{"compound": "WCu5", "space_group": "No. 182", "system": "Nb atom occupying a W lattice site (Nb_W), 25% Nb", "method": "DFT (PBEsol)", "density of states within about 0.4 eV of the Fermi level [states/eV per atom]": 0.640}
{"compound": "L12 LaPd3", "system": "neutral Pd interstitial (Pd_i), 32-atom cell", "method": "SCAN", "remark": "doubtful", "density of states within about 0.4 eV of the Fermi level [states/eV per atom]": 0.262}
{"compound": "PtFeNi6", "space_group": "No. 225", "method": "DFT (PBEsol)", "density of states within about 0.4 eV of the Fermi level [states/eV per atom]": 1.174, "spin polarisation near the Fermi level [%]": -56.18, "largest spin moment on one atom [μB]": 2.966}
{"compound": "W4Ge3Si5", "space_group": "Amm2", "system": "neutral W vacancy (next to 1 Ge and 9 Si), 24-atom cell", "method": "r2SCAN+rVV10", "density of states within about 0.4 eV of the Fermi level [states/eV per atom]": 0.201}
{"compound": "YTi2Ga4", "space_group": "No. 139", "system": "neutral H at an interstitial site (H_i), 28-atom cell", "method": "AM05", "density of states within about 0.4 eV of the Fermi level [states/eV per atom]": 0.704}
{"compound": "Zr2N", "space_group": "P42/mnm", "system": "Hf substituting for Zr, 1 in 16", "method": "DFT (PBE)", "density of states within about 0.4 eV of the Fermi level [states/eV per atom]": 0.502}
{"compound": "Ta2W2Mo", "space_group": "No. 160", "method": "r2SCAN meta-GGA", "density of states within about 0.4 eV of the Fermi level [states/eV per atom]": 0.504}
{"compound": "Ti3TaSi8", "space_group": "No. 8", "method": "revPBE", "density of states within about 0.4 eV of the Fermi level [states/eV per atom]": 0.358}
{"compound": "metallic silver (Ag)", "method": "revPBE", "density of states within about 0.4 eV of the Fermi level [states/eV per atom]": 0.296}
{"compound": "Sn2CGe", "space_group": "P-4m2", "method": "r2SCAN meta-GGA", "density of states within about 0.4 eV of the Fermi level [states/eV per atom]": 0.169}
{"compound": "Ca2Cu6P5", "space_group": "No. 69", "system": "Hf atom occupying a Ca lattice site (Hf_Ca), 1 in 4", "method": "rev-vdW-DF2", "density of states within about 0.4 eV of the Fermi level [states/eV per atom]": 0.210}
{"compound": "Ti2ZrSSe5", "space_group": "No. 156", "system": "neutral Se interstitial (Se_i), 36-atom cell", "method": "PBE+D3(BJ)", "remark": "doubtful", "density of states within about 0.4 eV of the Fermi level [states/eV per atom]": 0.349}
{"compound": "ordered Hf0.5Zr0.5STe", "space_group": "No. 6", "system": "neutral Zr antisite on the Hf site (Zr_Hf) (site 2 of 2), 24-atom cell", "method": "LAK", "density of states within about 0.4 eV of the Fermi level [states/eV per atom]": 0.152}
{"compound": "LiSr4Mg", "space_group": "No. 97", "system": "In atom occupying a Li lattice site (In_Li), 1 in 4", "method": "r2SCAN meta-GGA", "density of states within about 0.4 eV of the Fermi level [states/eV per atom]": 1.043}
{"compound": "AlB2As2P", "space_group": "No. 156", "method": "DFT (PBE)", "density of states within about 0.4 eV of the Fermi level [states/eV per atom]": 0.113}
{"compound": "HfTi5N6", "space_group": "No. 2", "system": "C atom occupying a N lattice site (C_N) (next to 2 Hf and 4 Ti), 1 in 12", "method": "r2SCAN meta-GGA", "density of states within about 0.4 eV of the Fermi level [states/eV per atom]": 0.380}
{"compound": "TiTaAl4", "space_group": "No. 38", "system": "Ge atom occupying an Al lattice site (Ge_Al) (site 3 of 4), 1 in 24", "method": "DFT (PBE)", "density of states within about 0.4 eV of the Fermi level [states/eV per atom]": 0.457}
{"compound": "Co3V2Si4", "space_group": "P-3m1", "system": "neutral Si interstitial, 36-atom cell", "method": "DFT (PBEsol)", "density of states within about 0.4 eV of the Fermi level [states/eV per atom]": 0.492}
{"compound": "NbZrCN", "space_group": "No. 123", "system": "neutral C interstitial (C_i), 32-atom cell", "method": "TPSS", "density of states within about 0.4 eV of the Fermi level [states/eV per atom]": 0.332}
{"compound": "Cu3Ni", "space_group": "No. 221", "method": "revPBE", "remark": "doubtful", "density of states within about 0.4 eV of the Fermi level [states/eV per atom]": 0.560}
{"compound": "SnGe5", "space_group": "Imm2", "system": "under +1.6% of biaxial strain in the (100) plane ({110} on the underlying cubic axes)", "method": "DFT (PBEsol)", "density of states within about 0.4 eV of the Fermi level [states/eV per atom]": 0.073}
{"compound": "ordered MoTaS3.5Se0.5", "space_group": "No. 156", "system": "neutral missing Mo atom (V_Mo) (site 2 of 2), 36-atom cell", "method": "rev-vdW-DF2", "density of states within about 0.4 eV of the Fermi level [states/eV per atom]": 0.399}
{"compound": "Ti2VCN2", "space_group": "P3m1", "system": "neutral Ti vacancy (next to 6 N), 24-atom cell", "method": "DFT (PBE)", "density of states within about 0.4 eV of the Fermi level [states/eV per atom]": 0.348}
{"compound": "V2TaMoC4", "space_group": "No. 12", "method": "DFT (PBE)", "density of states within about 0.4 eV of the Fermi level [states/eV per atom]": 0.482}
{"compound": "TiMoN2", "space_group": "No. 164", "system": "Nb atom occupying a Ti lattice site (Nb_Ti), 1 in 9", "method": "DFT (PBEsol)", "density of states within about 0.4 eV of the Fermi level [states/eV per atom]": 0.307}
{"compound": "YSc3B8", "space_group": "P6/mmm", "system": "neutral C interstitial, 24-atom cell", "method": "rev-vdW-DF2", "density of states within about 0.4 eV of the Fermi level [states/eV per atom]": 0.291}
{"compound": "HfZrN", "space_group": "No. 65", "system": "B atom occupying a N lattice site (B_N) (next to 4 Hf and 2 Zr), 1 in 8", "method": "DFT (PBEsol)", "density of states within about 0.4 eV of the Fermi level [states/eV per atom]": 0.502}
{"compound": "W4Mo3", "space_group": "No. 139", "system": "neutral missing W atom (V_W) (next to 8 Mo), 35-atom cell", "method": "DFT (PBEsol)", "density of states within about 0.4 eV of the Fermi level [states/eV per atom]": 0.554}
{"compound": "Hg2AsI", "space_group": "R3m", "system": "neutral I vacancy, 28-atom cell", "method": "r2SCAN meta-GGA", "density of states within about 0.4 eV of the Fermi level [states/eV per atom]": 0.163}
{"compound": "nickel trialuminide (NiAl3)", "space_group": "No. 166", "system": "Cd atom occupying an Al lattice site (Cd_Al) (3-fold site), 16.7% Cd", "method": "DFT-LDA", "density of states within about 0.4 eV of the Fermi level [states/eV per atom]": 0.438}
{"compound": "Au", "space_group": "Fm-3m", "system": "neutral N interstitial, 27-atom cell", "method": "DFT-LDA", "density of states within about 0.4 eV of the Fermi level [states/eV per atom]": 0.309}
{"compound": "IrPtSi2", "space_group": "No. 8", "system": "neutral missing Pt atom (V_Pt) (site 3 of 3), 32-atom cell", "method": "DFT (PBE)", "density of states within about 0.4 eV of the Fermi level [states/eV per atom]": 0.174}